Calculated properties

Q: What does hybrid DFT (HSE06) give for B in an interstitial position in amorphous Zn20Sn20O60 (at.%) (arithmetic mean over sites) (remark: this method failed its lab check; a learned potential made the glass; only 3 of 6 sites gave a value; the carrier often lies away from the defect)?
A: The charge-state transition level (3+/+) referenced to the VBM is 2.18 eV and the charge-state transition level (3+/+) under the CBM is 0.35 eV.

Q: What does hybrid DFT (HSE06) give for C on O's site in amorphous HfAl2O5 (mean over sites) (remark: this method failed its lab check; a learned potential made the glass)?
A: The charge-state transition level (-/2-) referenced to the VBM is 3.71 eV, the charge-state transition level (-/2-) under the CBM is 2.02 eV, the charge-state transition level (2+/0) referenced to the VBM is 2.92 eV, the charge-state transition level (2+/0) under the CBM is 2.81 eV, the charge-state transition level (0/2-) referenced to the VBM is 3.64 eV and the charge-state transition level (0/2-) under the CBM is 2.09 eV.

Q: What does DFT (r2SCAN) give for a Rh-for-Ti substitution in amorphous Ti33.33O66.67 (at.%) (arithmetic mean over sites) (remark: the same calculation in HSE06 failed its lab check; a learned potential made the glass)?
A: The charge-state transition level (+/0) referenced to the VBM is 0.96 eV, the charge-state transition level (0/-) referenced to the VBM is 1.42 eV, the charge-state transition level (-/2-) referenced to the VBM is 2.45 eV, the charge-state transition level (2-/3-) referenced to the VBM is 2.62 eV and the charge-state transition level (-/3-) referenced to the VBM is 2.53 eV.

Task: estimate the hybrid DFT (HSE06) result for an As-for-Ta substitution in amorphous Ta28.57O71.43 (at.%) (arithmetic mean over sites) (remark: this method failed its lab check; a learned potential made the glass).
Answer: charge-state transition level (+/0) referenced to the VBM 0.98 eV, charge-state transition level (+/0) under the CBM 3.90 eV, charge-state transition level (0/-) referenced to the VBM 3.77 eV, charge-state transition level (0/-) under the CBM 1.11 eV, charge-state transition level (-/2-) referenced to the VBM 2.14 eV and charge-state transition level (-/2-) under the CBM 2.75 eV

Q: What does hybrid DFT (HSE06) give for interstitial Cu in amorphous Al2SiO5 (mean over sites) (remark: this method failed its lab check; a learned potential made the glass; HSE06 spreads holes too much in silica)?
A: The charge-state transition level (2+/+) referenced to the VBM is 1.40 eV, the charge-state transition level (2+/+) under the CBM is 4.34 eV, the charge-state transition level (+/0) referenced to the VBM is 4.66 eV, the charge-state transition level (+/0) under the CBM is 1.08 eV, the charge-state transition level (0/-) referenced to the VBM is 3.76 eV and the charge-state transition level (0/-) under the CBM is 1.98 eV.

Task: estimate the DFT (r2SCAN) result for Cl in an interstitial position in amorphous Al42.86N14.29O42.86 (at.%) (arithmetic mean over sites) (remark: the same calculation in HSE06 failed its lab check in oxides; a learned potential made the glass).
Answer: charge-state transition level (+/0) referenced to the VBM 0.85 eV, charge-state transition level (0/-) referenced to the VBM 0.63 eV and charge-state transition level (+/-) referenced to the VBM 0.74 eV

Task: estimate the hybrid DFT (HSE06) result for Ce on Zr's site in amorphous Zr2Al2O7 (mean over sites) (remark: this method failed its lab check; a learned potential made the glass; the carrier often lies away from the defect).
Answer: charge-state transition level (+/0) referenced to the VBM 0.77 eV and charge-state transition level (+/0) under the CBM 4.50 eV

Q: What does DFT (r2SCAN) give for Au on Hf's site in amorphous HfO2 (mean over sites) (remark: the same calculation in HSE06 failed its lab check; a learned potential made the glass)?
A: The charge-state transition level (0/-) referenced to the VBM is 0.33 eV, the charge-state transition level (-/2-) referenced to the VBM is 2.20 eV, the charge-state transition level (2-/3-) referenced to the VBM is 1.89 eV and the charge-state transition level (-/3-) referenced to the VBM is 2.04 eV.

Q: What does DFT (r2SCAN) give for a Se-for-O substitution in amorphous Si33.33O66.67 (at.%) (arithmetic mean over sites) (remark: the same calculation in HSE06 failed its lab check; a learned potential made the glass)?
A: The charge-state transition level (2+/+) referenced to the VBM is -0.45 eV, the charge-state transition level (+/0) referenced to the VBM is 1.09 eV and the charge-state transition level (0/-) referenced to the VBM is 6.39 eV.

Task: estimate the hybrid DFT (HSE06) result for Zr on Si's site in amorphous Si3N4 (mean over sites) (remark: this method failed its lab check in oxides; a learned potential made the glass; the carrier often lies away from the defect).
Answer: charge-state transition level (+/0) referenced to the VBM 0.34 eV and charge-state transition level (+/0) under the CBM 3.87 eV

Task: estimate the hybrid DFT (HSE06) result for Ti on In's site in amorphous In2O3 (mean over sites) (remark: this method failed its lab check; a learned potential made the glass; only 1 of 6 sites gave a value).
Answer: charge-state transition level (+/0) referenced to the VBM 3.05 eV and charge-state transition level (+/0) under the CBM -0.96 eV

Task: estimate the hybrid DFT (HSE06) result for a native O interstitial in amorphous Zr33.33O66.67 (at.%) (arithmetic mean over sites) (remark: this method failed its lab check; a learned potential made the glass).
Answer: charge-state transition level (0/2-) referenced to the VBM 1.92 eV and charge-state transition level (0/2-) under the CBM 3.29 eV